Calculated properties

Compound  Case  Theory  Remark  Result
bare InP(110)  N atom (in C6H18N3Sn; bonded to 2 C and Sn) of reacted Sn(NMe2)4 (split into C6H18N3Sn (on In) and C2H6N (on P)), coverage 0.68 per nm²  r2SCAN+rVV10  other products may be lower  shortest bond length N-C 1.44 Å; longest bond length N-C 1.45 Å; bond length N-Sn 2.08 Å; height above the adsorbate-free surface's top heavy atom 4.3 Å
clean NiSi(010) (Pnma setting, b the shortest axis)  N atom (bonded to 2 C and Hf; one of 2 alike) of intact adsorbed Hf(NMe2)4, coverage 0.44 per nm²  r2SCAN+rVV10  the thin slab distorts; the surface is metastable, as it has a lower form; partly dissociated, with a bond stretched by over 18%  shortest bond length N-C 1.45 Å; longest bond length N-C 1.46 Å; bond length N-Hf 2.05 Å; height above the adsorbate-free surface's top heavy atom 3.4 Å
hydroxylated α-Al₂O₃(0001) termination with 15.3 μ-OH/nm²  N atom (in a molecule with no bond to the surface; bonded to 3 C; one of 2 alike) of intact adsorbed 1,3-dimethylimidazol-2-ylidene, coverage 0.73 per nm²  r2SCAN+rVV10  -  shortest bond length N-C 1.36 Å; longest bond length N-C 1.45 Å; height above the adsorbate-free surface's top heavy atom 3.6 Å
pristine (-111) facet of m-ZrO₂  N atom (bonded to 3 C, and to Zr of the surface) of intact adsorbed NMe3, coverage 0.75 per nm²  r2SCAN+rVV10  -  shortest bond length N-C 1.47 Å; longest bond length N-C 1.48 Å; bond length N-Zr (to the surface) 2.53 Å; height above the adsorbate-free surface's top heavy atom 1.2 Å
bare Cu(111) slab  N atom (bonded to 2 C and Zr, and to Cu of the surface; one of 2 alike) of intact adsorbed Zr(NEtMe)4, coverage 0.67 per nm²  r2SCAN+rVV10  -  shortest bond length N-C 1.46 Å; longest bond length N-C 1.47 Å; bond length N-Zr 2.15 Å; bond length N-Cu (to the surface) 2.25 Å; height above the adsorbate-free surface's top heavy atom 2.5 Å
hydroxylated (-111) surface of monoclinic HfO₂ with 2.3 terminal and 2.3 bridging OH groups per nm²  N atom (in C8H20N2OTa; bonded to 2 C and Ta) of the adsorbed product of the step O-Ta(NtBu)(NEt2)2* + H2O → O-Ta(NtBu)(NEt2)(OH)* + HNEt2 (earlier: Ta(NtBu)(NEt2)3 binds at O-H and loses NEt2 as HNEt2), coverage 0.76 per nm²  r2SCAN+rVV10  the product may have lower forms  shortest bond length N-C 1.46 Å; longest bond length N-C 1.47 Å; bond length N-Ta 2.00 Å; height above the adsorbate-free surface's top heavy atom 2.5 Å
bare, unpassivated (10-10) AlN  N atom (bonded to 2 C and Hf, and to Al of the surface; one of 3 alike) of intact adsorbed Hf(NMe2)4, coverage 0.59 per nm²  r2SCAN+rVV10  partly dissociated, with a bond stretched by over 18%  shortest bond length N-C 1.46 Å; longest bond length N-C 1.47 Å; bond length N-Hf 2.50 Å; bond length N-Al (to the surface) 1.93 Å; height above the adsorbate-free surface's top heavy atom 1.9 Å
low-cristobalite SiO₂ (101) facet terminated by single silanols at 4.9/nm²  N atom (bonded to 2 C and Mg; accepting an H bond from O; one of 4 alike) of intact adsorbed bis(N,N'-diisopropylacetamidinato)magnesium, coverage 0.61 per nm²  r2SCAN+rVV10  at best metastable, as a reacted form is lower  shortest bond length N-C 1.36 Å; longest bond length N-C 1.47 Å; bond length N-Mg 2.16 Å; hydrogen-bond length from H to its acceptor (accepted from O) 1.61 Å; height above the adsorbate-free surface's top heavy atom 2.1 Å